Calculated properties

Calculations on V$_{3}$WO$_{8}$ (Immm, no. 71) with PET-OMat-S (machine-learned potential) yield a VRH shear modulus G of 85.14 GPa, an E$_{Hill}$ of 223.4 GPa, a highest zone-center phonon frequency of the computed cell of 809.2 cm⁻¹, a Poisson's ratio (Voigt–Reuss–Hill average) of 0.312, a longitudinal sound velocity v$_{l}$ (polycrystalline) of 7.310 km s⁻¹ and a transverse acoustic velocity v$_{T}$ in polycrystalline form of 3.822 km s⁻¹.

With DFT-LDA, we obtain for a Bi atom occupying a Sn lattice site (BiSn) in UAu$_{2}$Sn (R$\bar{3}$m, no. 166) (1 in 8) (remark: doubtful: it includes the strain energy of another functional's geometry) a substitution energy of 0.5 eV.

With PET-OMat-S (machine-learned potential), we obtain for Mg4Zn2Cd2TeSSe6 (Cm) a V/N of 27 Å3/atom.

Calculations on HfTiTaFe (Fmmm, no. 69) with GGA-PBEsol (remark: doubtful: it relaxed to a cell whose proportions differ from the given one's by over 8%) yield a DOS near E$_{F}$ (about ±0.4 eV) of 1.116 states/eV per atom, an electron spin polarization in an energy window around E$_{F}$ of -0.43 %, a largest local magnetic moment (spin contribution) of 0.514 μB and a Ti$_{2}$TaFe–Hf$_{2}$TaFe mixing energy (I4/mmm endmembers as reference) of 16.06 meV/atom.

Calculations on the Mg$_{4}$CuZn (100) surface (I422, no. 97) (13.1 Å film) with mBEEF yield a work function φ of 3.6 eV.

With mBEEF, we obtain for Pt substituting for Ag in Mg4PdAg2 (R-3m) (1 in 8) a DOS near E$_{F}$ (about ±0.4 eV) of 0.326 states/eV per atom.

With N12, we obtain for the LaAuGe (11$\bar{2}$0) surface (P$\bar{6}$m2, no. 187) (11.0 Å film) a DOS near E$_{F}$ (about ±0.2 eV) of 0.646 states/eV per atom.

Calculations on a neutral N vacancy (VN) (site 4 of 5) in ordered In$_{0.8}$Al$_{0.2}$N (Cm, no. 8) (30-atom cell) with PBEsol+D3 yield a calculated largest gap near E$_{F}$ of 1.323 eV and a calculated energy of the lowest unoccupied state relative to the highest occupied state of 0.000 eV.

With OFR2, we obtain for a neutral Fe-on-Zn antisite defect (FeZn) in WFe$_{4}$Zn (F$\bar{4}$3m, no. 216) (24-atom cell) a DOS near E$_{F}$ (about ±0.4 eV) of 0.784 states/eV per atom, an electron spin polarization in an energy window around E$_{F}$ of -1.56 %, a total spin magnetic moment of the cell of 29.37 μB and a largest local magnetic moment (spin contribution) of 2.771 μB.

Calculations on the CsLiPbSe$_{2}$ (110) surface (C2/m, no. 12) (8.6 Å film) with HSE yield a calculated band gap of 2.7 eV.

Calculations on a C atom occupying an As lattice site (CAs) in Al$_{4}$N$_{2}$PAs (P3m1, no. 156) (1 in 4) with DFT-LDA (remark: doubtful: it includes the strain energy of another functional's geometry) yield a substitution energy of -0.6 eV.

With HSEsol, we obtain for the Ba$_{3}$SiCl$_{2}$ (100) surface (Immm, no. 71) (9.4 Å film) a calculated band gap of 0.3 eV.

Calculations on Ca2Ir2In (P4/mbm) with HSE (remark: doubtful: it includes the strain energy of another functional's geometry) yield an enthalpy of formation of -0.4 eV/atom.

Calculations on a neutral Sr vacancy (VSr) in SrNiCu$_{2}$ (R3m, no. 160) (32-atom cell) with BEEF-vdW yield a DOS near E$_{F}$ (about ±0.4 eV) of 0.501 states/eV per atom.

With r²SCAN, we obtain for the MnSn (10$\bar{1}$0) surface (P6/mmm, no. 191) (12.3 Å film) a surface energy σ of 0.9 J m-2.

With HSE, we obtain for Ga substituting for Sn in PbSnS2 (P-1) (1 in 8) (remark: doubtful: it includes the strain energy of another functional's geometry) a substitution energy of 0.5 eV.

With r²SCAN, we obtain for a neutral Mg-on-Zn antisite defect (MgZn) in SrMg$_{8}$Zn$_{4}$ (C2/m, no. 12) (26-atom cell) a mean outward relaxation of the nearest neighbours around the defect of 0.064 Å and a displacement d$_{max}$ of the most displaced host atom of 0.073 Å.

Calculations on the RhPt (110) surface (I4$_{1}$/amd, no. 141) (8.2 Å film) with HSE12s yield a DOS near E$_{F}$ (about ±0.2 eV) of 1.027 states/eV per atom.

With GGA-PBEsol, we obtain for an Au atom occupying a Co lattice site (AuCo) in Co$_{2}$NiAg (I4/mmm, no. 139) (1 in 18) an a-axis lattice constant of 3.594 Å, a lattice parameter c of 7.560 Å, a mean dopant–neighbour distance over the 12 closest atoms of 2.668 Å and a relative change in volume per atom of 1.712 %.

With DFT-LDA, we obtain for Ni substituting for Si in CaIrAl4Si2 (P4/mmm) (1 in 8) a substitution energy of -0.7 eV.

Calculations on the (010) surface of PbS2 (Pnnm) (10.5 Å film) with G0W0+BSE yield a lowest direct exciton binding energy of 0.405 eV and a first bright exciton energy E$_{X}$ of 1.269 eV.

Calculations on Hg substituting for Al (site 1 of 2) in Ba2Al3 (P-1) (1 in 18) with HISS yield a DOS near E$_{F}$ (about ±0.4 eV) of 0.454 states/eV per atom.

Calculations on MgPbSSe (C2/m) with r²SCAN yield a V/N of 23 Å3/atom.

With HSE, we obtain for a Na atom occupying a Pb lattice site (NaPb) (site 2 of 2) in Pb$_{4}$Sn$_{3}$Se$_{7}$ (C2/m, no. 12) (1 in 12) a calculated largest gap near E$_{F}$ of 0.355 eV and a calculated energy of the lowest unoccupied state relative to the highest occupied state of 0.000 eV.